Calculated properties

crystal	symmetry	system	method	remark	result
amorphous In-Ga-Zn oxide (In:Ga:Zn = 10:1:1)	-	Zn atom (bonded to 4 O; 4.00 Å from the defect) at interstitial H (charge +1; as a hydroxyl; nearest metals In at 2.5 Å, In at 2.6 Å, In at 2.7 Å, In at 2.9 Å and In at 3.1 Å)	LAK on r2SCAN geometries	such values missed their lab check; a learned potential made the glass; includes a lasting rearrangement of the glass	QCC C_Q for Zn-67 29.0 MHz
the reaction CH3CH2OH* → CH3CH2O* + H* on Cu(111)	-	-	RPBE//rev-vdW-DF2	-	TS energy vs. gas-phase reactant 1.47 eV
chlorine-terminated Ge(111) surface	-	reaction AsH3(g) + Cl* → AsH2* + HCl(g) (exchange with a surface group; the two bonds swap partners) at a surface Ge atom, 1.25 nm² cell	HSE06-D3(BJ)//r2SCAN+rVV10 with a CCSD(T) cluster correction	not checked against measurements	precursor-state adsorption energy before reaction (negative = bound) -0.15 eV; reaction energy from separated reactants to separated products -0.22 eV; reaction energy ΔE, separated reactants → adsorbed products (before desorption) -0.38 eV; energy required to desorb the gaseous product 0.17 eV
BH2OC(CH3)(CHC(CH3)(O)) adsorbed on Mo(321)	-	-	r2SCAN+rVV10//rev-vdW-DF2	the same calculation in rev-vdW-DF2 missed its lab check	adsorbate binding energy (negative = attractive) -4.04 eV; formation energy relative to BH₃(g), H₂O(g), CH₄(g) and H₂(g) 0.22 eV
amorphous Al₂O₃ surface bearing 7.2 OH groups per nm²	-	reaction [C5HF6O2]* + Mo(CO)6 → [C5HF6O2]Mo(CO)5* + CO at a full inhibitor layer of hexafluoroacetylacetone (enol) (bound by Hhfac + OH* → C5HO2F6* + H2O; 2.7 per nm²), 1.11 nm² cell, gas at 10 Pa	transition-state theory on r2SCAN+rVV10	not checked against measurements; from a constrained structure, not a true saddle; one patch of a glass that a learned potential made; the slab has a lower form; with estimated vibrations	Arrhenius activation energy at 250 °C, relative to the adsorbed state 1.99 eV; log10 A (s⁻¹), reaction from the adsorbed state, 250 °C 12.3; common logarithm of the forward reaction rate coefficient (per second, from the adsorbed state) at 250 °C -6.9; log10 of the backward rate constant (s⁻¹) at 250 °C 7.7; log10 of the reactive sticking probability at 250 °C -19.1
TaC(100)-supported Pt_6 cluster (bare support)	-	lowest flat-lying form	r2SCAN+rVV10	-	smallest Pt-Pt separation within the cluster 2.74 Å; nearest-neighbor distance to a surface C atom 1.98 Å; overall charge state of the cluster from Bader charge analysis -2.44 e; net spin magnetization of the cluster by Hirshfeld partitioning 0.0 μ_B; E_adh (vs. isolated cluster at its as-adsorbed geometry, positive if bound) 18.78 eV
sphalerite-structure GaN:(Mg,Hf) with 8.33 at.% Mg and 8.33 at.% Hf relative to all cations	-	stress-free, one quasi-random Ga40Mg4Hf4N48 cell	r2SCAN+rVV10	not checked against measurements	lattice parameter a 4.543 Å
HfF₄ (100)	-	ligand transfer F* + BCl3 → Cl* + BFCl2, which hands Cl to a top Hf atom (originally bonded to 6 F), 1.52 nm² cell	transition-state theory on HSE06-D3(BJ)//r2SCAN+rVV10	r2SCAN+rVV10 missed its lab check on barriers	log10 of the rate per empty site in s⁻¹ for gas-phase reactant at 1 Torr crossing the barrier at 150 °C 2.9; log10 of the rate per empty site in s⁻¹ for gas-phase reactant at 1 Torr crossing the barrier at 250 °C 2.5; log10 of the rate per empty site in s⁻¹ for gas-phase reactant at 1 Torr crossing the barrier at 350 °C 2.3; log10 of the rate constant (s⁻¹) from the adsorbed state at 150 °C 9.0; log10 of the rate constant (s⁻¹) from the adsorbed state at 250 °C 9.6; log10 of the rate constant (s⁻¹) from the adsorbed state at 350 °C 10.0
a-InGaZnO₄ cooled at a rate of 270 × 10¹² K/s	-	O atom (bonded to 1 In, 2 Ga and 2 Zn; 3.69 Å from the defect) at an O vacancy (charge +2; the missing O was bonded to 1 In and 2 Zn; nearest metals Zn at 1.9 Å, Zn at 2.3 Å, In at 2.4 Å, Zn at 3.3 Å and In at 3.3 Å)	r²SCAN	not checked against measurements; a learned potential made the glass; without the cell's charged background, about 0.2 eV higher per unit of positive charge; with the core hole its sign may differ	initial-state O 1s binding energy relative to the average for oxygen in the defect-free film 0.73 eV; O 1s BE shift (initial state only, same atom, defective minus pristine) 0.16 eV
gaseous ZrCl2(NH2)	-	name: amidodichlorozirconium	ωB97X-D3(BJ)	-	ZPE 0.729 eV; lowest vibrational frequency in the harmonic approximation 66 cm-1; highest harmonic frequency 3644 cm-1
one additional C atom incorporated in an amorphous Ta₄N₅ matrix	-	mean over cells	r²SCAN	not checked against measurements; the glass itself settled at a site, which makes this unsure; a learned potential made the glass	zero-point correction to the activation energy of diffusion -0.02 eV
gas-phase reaction HfCl3(dmp) → HfCl3 + dmp	-	dmp: 3-dimethylaminopropyl	a collision-limit estimate on PBE0-D3(BJ)	not checked against measurements	log10 of the upper limit to the high-pressure-limit rate constant (s⁻¹) at 200 °C -21.0; log10 of the upper limit to the high-pressure-limit rate constant (s⁻¹) at 300 °C -13.8; log10 of the upper limit to the high-pressure-limit rate constant (s⁻¹) at 400 °C -8.7
clean NiSi(010) (Pnma setting, b the shortest axis)	-	C atom (bonded to 3 H and Si; one of 3 alike) of intact adsorbed SiMe3Cl, coverage 0.89 per nm²	r2SCAN on r2SCAN+rVV10 geometries	the thin slab distorts; the surface is metastable, as it has a lower form; at best metastable, as a reacted form is lower; the hole is probably overscreened in this small cell	Bader atomic charge q(C) in the core-hole final state, hole charge counted -1.44 e; Bader electrons gained by the adsorbate upon core-hole creation (overestimates the charge transfer) 0.28
silanol-terminated alpha-quartz SiO₂ (0001) surface (9.7 geminal OH/nm²) after a HF uptake of 0.7 molecules/nm²	-	removal of one surface atom as H2O(g), 1.44 nm² cell	HSE06//r2SCAN+rVV10	not checked against measurements; an upper bound	removal energy at the easiest site found, with any ligands taken from the surface 0.54 eV
O vacancy near the interface of Al₂O₃ on cation-terminated In₀.₅Ga₀.₅As(001)	-	0.1 Å into the In0.5Ga0.5As from interface 1, the upper cation-terminated (001) face of In0.5Ga0.5As against Al2O3, total charge +2, reaction: H in the O vacancy + H on a nearby anion → the vacancy + H2	HSE	one path at one site in one model; the products have a lower arrangement; not checked against measurements	energy of the transition state relative to the final state 0.14 eV; total-energy change from initial to final state 1.36 eV
3-layer MoS₂ with mixed 3R/2H stacking (AbA BcB CbC)	-	sites lettered from the bottom, anions in capitals	rev-vdW-DF2 with spin-orbit coupling	not checked against measurements	avg. ESP at layer 2 atoms minus avg. ESP at layer 1 atoms (bottom-up numbering) -53.0 mV; avg. ESP at layer 3 atoms minus avg. ESP at layer 2 atoms (bottom-up numbering) -10.2 mV
thermal-mode ALD of RuAl, step 1 Ru₃(CO)₁₂, step 2 Al(CH₃)₃, step 3 H₂, on the Al-terminated RuAl(100) growth surface	-	doses: 10 Pa for 2 s then 100 Pa for 10 s then 100 Pa for 10 s, with 5 s purges	a mean-field microkinetic model on r2SCAN+rVV10//rev-vdW-DF2 (worse than guessing on published processes)	this model missed its lab check; growth from the precursor alone may be false; the model has no sink for the precursor's carbon, so any that stays limits growth; no growth of RuAl, with solid C favoured; that may be false, as this functional puts deposition too far uphill	net Al deposition per ALD cycle at 100 °C 0.00 atoms/nm²; net Ru deposition per ALD cycle at 100 °C 0.00 atoms/nm²; net Al deposition per ALD cycle at 200 °C 0.00 atoms/nm²; net Ru deposition per ALD cycle at 200 °C 0.00 atoms/nm²
β-Si3N4(0001) with 6.0 NH2 and 6.0 NH per nm²	-	reaction N-H* + Si(nPr)Cl3 → N-Si(nPr)Cl2* + HCl (first ligand exchange), 1.50 nm² cell	transition-state theory on rev-vdW-DF2//r2SCAN+rVV10	r2SCAN+rVV10 missed its lab check on barriers	base-10 logarithm of the per-site rate (s⁻¹, per free site) of barrier crossing from the gas at 1 Torr and 100 °C -2.8; base-10 logarithm of the per-site rate (s⁻¹, per free site) of barrier crossing from the gas at 1 Torr and 200 °C -2.4; base-10 logarithm of the per-site rate (s⁻¹, per free site) of barrier crossing from the gas at 1 Torr and 300 °C -2.1; base-10 logarithm of the per-site rate (s⁻¹, per free site) of barrier crossing from the gas at 1 Torr and 400 °C -1.9; log10 of the rate constant in s⁻¹ from the adsorbed state at 100 °C 4.7; log10 of the rate constant in s⁻¹ from the adsorbed state at 200 °C 6.2
amorphous In-Ga-Zn-O (In:Ga:Zn = 2:1:2)	-	O atom (bonded to 3 In and 1 Zn; 2.89 Å from the defect) at an O vacancy holding two H (charge 0; as two H on metals; the missing O was bonded to 2 In and 2 Zn; nearest metals In at 2.2 Å, In at 2.2 Å, Zn at 2.6 Å, Zn at 3.1 Å and In at 3.7 Å)	LAK on r2SCAN geometries	such values missed their lab check; a learned potential made the glass	electric quadrupole coupling constant C_Q of the O-17 nucleus -3.16 MHz
W	No. 229	substitutional Na	PBEsol on r2SCAN geometries	not checked against measurements	dissolution energy of Na, referenced to bulk Na 3.69 eV
reaction Al(CH3CH(CH2)CH3)2(CH3CH(CH3)O)* → Al(CH3CH(CH2)CH3)2* + CH3CH(CH3)O* on Al-terminated Al3Ti(110)	-	-	rev-vdW-DF2	this method puts whole depositions too far uphill	reaction energy E_rxn, non-interacting separate adsorbates 0.16 eV
clean (0001) surface of ruthenium	-	reaction HfCpCl3 → Hf(C5H5)Cl2* + Cl* (HfCpCl3 = trichloro(cyclopentadienyl)hafnium) at a full inhibitor layer of aniline (bound by aniline → C6H6N* + ½ H2; 1.9 per nm²), 1.57 nm² cell	rev-vdW-DF2//r2SCAN+rVV10	not checked against measurements; an unconfirmed saddle; the inhibitors move aside, over an unknown barrier	ΔE‡ relative to the separated reactants -0.54 eV; activation energy from the adsorbed state 1.61 eV; shift of the transition-state energy by the inhibitor, inhibited less uninhibited surface, each at its best site 1.85 eV
electron-impact ion-pair formation from gas-phase NiCl(NH₂) yielding NiCl⁺ and NH₂⁻	-	-	ωB97M-V//ωB97X-D3(BJ)	not checked against measurements	0 K thermochemical limit for the reaction 11.59 eV
wurtzite AlN with Sc on 45.8% of the cation sites	-	stress-free, one quasi-random Al26Sc22N48 cell	r²SCAN	the same calculation in HSE06 missed its lab check	theoretical E_g (counting any defect levels) 3.37 eV